Computed values

According to B2GP-PLYP-D3(BJ)//ωB97X-D3(BJ), the gas-phase dissociative electron attachment e⁻ + MgCl(OMe) → MgCl + OCH3⁻ (remark: not checked against measurements) has a thermochemical threshold at 0 K of 2.53 eV. According to ωB97M-V//ωB97X-D3(BJ), the gas-phase dissociative ionization e⁻ + POCl2 → PCl2 + O⁺ + 2 e⁻ (remark: not checked against measurements) has a thermochemical threshold at 0 K of 18.57 eV. According to PBE0-D3(BJ)//ωB97X-D3(BJ), the ion-pair process e⁻ + Mo(C2H4)(CO)4 → [Mo(C2H4)(CO)3]⁻ + [CO]⁺ + e⁻ (gas phase) (remark: not checked against measurements) has a thermochemical threshold at 0 K of 14.07 eV. According to r2SCAN-D4//ωB97X-D3(BJ), the gas-phase dissociative ionization e⁻ + Ga(iPr)2 → Ga(iPr) + iPr⁺ + 2 e⁻ (remark: not checked against measurements) has a thermochemical threshold at 0 K of 8.50 eV. According to PBE0-D3(BJ)//ωB97X-D3(BJ), the S⁺ + Al + 2e⁻ channel in the electron ionization of gas-phase AlS (remark: not checked against measurements) has a thermochemical threshold at 0 K of 14.59 eV. At the ωB97M-V//ωB97X-D3(BJ) level, the gas-phase dissociative ionization e⁻ + TiCl(OMe) → Ti(OMe)⁺ + Cl + 2 e⁻ (remark: not checked against measurements) shows a thermochemical threshold at 0 K of 11.32 eV. At the B2GP-PLYP-D3(BJ)//ωB97X-D3(BJ) level, dissociative ionization of gaseous Ni(PH3) to Ni + PH3⁺ + 2 e⁻ by electron impact (remark: not checked against measurements; the double hybrid and the other functionals disagree) shows a thermochemical threshold at 0 K of 11.72 eV. At the r2SCAN-D4//ωB97X-D3(BJ) level, the gas-phase ion-pair formation e⁻ + Si(iBu)F2 → SiF2⁻ + iBu⁺ (rearranged) + e⁻ (remark: not checked against measurements) shows a thermochemical threshold at 0 K of 7.76 eV. According to PBE0-D3(BJ)//ωB97X-D3(BJ), the gas-phase dissociative electron attachment e⁻ + MeNO2 → NO2 + CH3⁻ (parent molecule: nitromethane) (remark: not checked against measurements) has a thermochemical threshold at 0 K of 2.54 eV. According to CCSD(T)//ωB97X-D3(BJ), the gas-phase dissociative ionization e⁻ + SiMe2(iBu) → SiMe(iBu) + CH3⁺ + 2 e⁻ (remark: not checked against measurements) has a thermochemical threshold at 0 K of 12.44 eV. According to ωB97M-V//ωB97X-D3(BJ), the gas-phase dissociative ionization e⁻ + NiH(acac) → NiH⁺ + acac + 2 e⁻ (acac: acetylacetonato) (remark: not checked against measurements) has a thermochemical threshold at 0 K of 12.03 eV. At the CCSD(T)//ωB97X-D3(BJ) level, the CHFC⁻ + H fragmentation pathway of electron attachment to an isolated CHF=CH molecule (parent molecule: 2-fluorovinyl radical) (remark: not checked against measurements) shows a thermochemical threshold at 0 K of 2.30 eV. According to B2GP-PLYP-D3(BJ)//ωB97X-D3(BJ), the gas-phase dissociative electron attachment e⁻ + AlMe(NHtBu) → AlMe + NHtBu⁻ (remark: not checked against measurements) has a thermochemical threshold at 0 K of 2.03 eV. According to ωB97M-V//ωB97X-D3(BJ), the gas-phase dissociative ionization e⁻ + TiCp(OMe)3 → Ti(OMe)3⁺ + Cp + 2 e⁻ (remark: not checked against measurements) has a thermochemical threshold at 0 K of 9.60 eV. At the CCSD(T)//ωB97X-D3(BJ) level, the gas-phase dissociative ionization e⁻ + GaMe2(PH3) → GaMe(PH3) + CH3⁺ + 2 e⁻ (remark: not checked against measurements) shows a thermochemical threshold at 0 K of 11.35 eV. According to ωB97M-V//ωB97X-D3(BJ), the gas-phase ion-pair formation e⁻ + CuCp(NCMe) → Cu(NCMe)⁺ + Cp⁻ + e⁻ (NCMe: acetonitrile) (remark: not checked against measurements) has a thermochemical threshold at 0 K of 7.03 eV.